We ran PBEsol on NiAl6 [R-3m] (-1.2% (0001) biaxial strain) and found that its lattice constant a is 2.781 Å, its lattice constant c is 46.39 Å, its density is 3.537 g/cm³, its mean distance to the nearest neighbour is 2.639 Å, its shortest distance from Al to its first shell of neighbours is 2.451 Å and its longest distance from Al to its first shell of neighbours is 2.874 Å.
When BaPb7Zn4S12 [Pm] is calculated with PBEsol, the mean electron effective mass is 0.31 m_e.
We ran SevenNet-l3i5 (machine-learned potential) on YIn2AlO6 [R3] and found that its shear modulus (Hill average) is 67.31 GPa, its Young's modulus (Hill average) is 175.5 GPa, its elastic constant C11 is 280.6 GPa, its elastic constant C12 is 139.7 GPa, its elastic constant C13 is 91.29 GPa and its elastic constant C33 is 183.3 GPa.
We ran WC on ScInN2 [P4/mmm] ([001] axis strained uniaxially by -1.5%) (remark: doubtful) and found that its hole mass (harmonic mean over directions) is 0.577 m_e.
We ran rev-vdW-DF2 on a two-dimensional crystal of TaMoSe4 and found that its work function is 5.62 eV.
When PtBi2 [I4/mmm] (+2% biaxial strain in the (001) plane) is calculated with LDA, the density of states within about 0.2 eV of the Fermi level is 0.454 states/eV per atom.
When Ta4Nb3C7 [R-3m] (+2% biaxial strain in the (0001) plane, other dimensions held) is calculated with PBE, the density of states within about 0.4 eV of the Fermi level is 0.354 states/eV per atom, the energy relative to the unstrained cell is 20.03 meV/atom and the mean in-plane stress, positive in tension is 13.60 GPa.
When In2AlSb3 [Imm2] is calculated with PBEsol, the transverse speed of sound in a polycrystal is 2.104 km/s and the elastic Debye temperature is 218.5 K.
We ran PBE on V2AuAl4 [Cmcm] and found that its largest spin moment on one atom is 0.000 μB.
We ran vdW-DF on InGaPAs [R3m] and found that its formation energy is -0.27 eV/atom.
We ran PBE on PbAl2HfO6 [I-42m] (under 10 GPa) and found that its lattice constant a is 5.171 Å, its lattice constant c is 7.541 Å, its density is 8.821 g/cm³, its mean distance to the nearest neighbour is 1.982 Å and its mean distance from the Hf site to its 4 nearest neighbours is 2.100 Å.
We ran PBE+D3(BJ) on In5PAs4 [I-4] ([100] axis strained uniaxially by -1%) and found that its energy relative to the unstrained cell is 0.423 meV/atom and its uniaxial stress, positive in tension is -0.494 GPa.
We ran r2SCAN on a two-dimensional crystal of TaWS2Te2 and found that its density of states within about 0.2 eV of the Fermi level is 0.522 states/eV per atom.
We ran LDA on TaRuCoNi [F-43m] and found that its density of states within about 0.2 eV of the Fermi level is 1.028 states/eV per atom, its mean Fermi velocity is 1.693 10⁵ m/s, its spin polarisation near the Fermi level is -77.61 % and its largest spin moment on one atom is 1.462 μB.
We ran PBE on SnGeC14 [P-4m2] (+1% (001) biaxial strain) and found that its strain normal to the (001) plane is -0.477 %.
We ran PET-OMAD-S (machine-learned potential) on CaAl2Ge2 [P-3m1] ([0001] axis strained uniaxially by +0.8%) and found that its energy relative to the unstrained cell is 0.362 meV/atom and its uniaxial stress, positive in tension is 0.677 GPa.